Crystal  Symmetry  Method  Remark  Calculated energy gap [eV]
monoclinic RhY$_2$K$_3$O$_6$  C2/m  HSE06  -  3.76
Nb2OTe4Cl10  P-1  HSE06  -  1.45
monoclinic Rb$_2$CsBAs$_2$  C2/c  r2SCAN+rVV10  -  1.82
triclinic GaSeS  P1  r2SCAN+rVV10  -  1.21
tetragonal Ga$_2$AgCa$_2$  P4/mbm  r2SCAN  -  0.00
monoclinic IrCoV$_2$Si$_2$  Pm  HSE06  -  1.13
rhombohedral CdHgPo$_2$  R3m  HSE06  -  0.00
rhombohedral Ga$_4$HgSb$_4$Te  R3m  HSE06  -  0.57
Li3PaTi4O12  Im-3  HSE06  -  3.11
triclinic Al$_6$Ag  P$\bar{1}$  r2SCAN  -  0.00
monoclinic Tl$_3$RbBr$_6$  P2$_1$/c  HSE06  -  2.28
Y2W2O7(TeO3)2  P-1  HSE06  -  4.46
monoclinic Pd$_2$TeSe$_2$  P2$_1$/m  HSE06  -  0.00
PrNiB4  I4/mmm  r2SCAN  4f levels left out  0.00
Cs6AuH3Br2  C2/m  r2SCAN+rVV10  -  2.73
hexagonal TaAuS$_2$  P$\bar{6}$m2  HSE06  -  0.00